First-principles data

## SrMgO2 (P4/nmm, #129)
AK13 results
average electronic part of the relative permittivity: 3.182
static refractive index n(0) averaged over directions: 1.784
extraordinary minus ordinary refractive index: 0.058

## MgCdZn2TeS3 (Cm)
DFT-PBEsol results
remark: doubtful
average electronic part of the relative permittivity: 6.351
static refractive index n(0) averaged over directions: 2.520

## LiTaIrAl (F-43m, #216), pressure: 12 GPa
DFT-PBEsol results
remark: doubtful
average electronic part of the relative permittivity: 20.84
static refractive index n(0) averaged over directions: 4.565

## Sr2Ca4Te5Se (C2/m)
DFT-PBEsol results
average electronic part of the relative permittivity: 6.540
static refractive index n(0) averaged over directions: 2.557

## CaMg2S3 (Immm)
DFT-r2SCAN results
average electronic part of the relative permittivity: 4.859
static refractive index n(0) averaged over directions: 2.204

## NaAgGa2Te4 (I-4, #82)
DFT-PBEsol results
remark: doubtful
average electronic part of the relative permittivity: 9.369
static refractive index n(0) averaged over directions: 3.061

## NaLiCdI4 (P2/m, #10)
DFT-PBEsol results
average electronic part of the relative permittivity: 4.348
static refractive index n(0) averaged over directions: 2.085

## MgSnN2 (Cm, #8)
DFT-r2SCAN results
remark: doubtful
average electronic part of the relative permittivity: 5.916
static refractive index n(0) averaged over directions: 2.432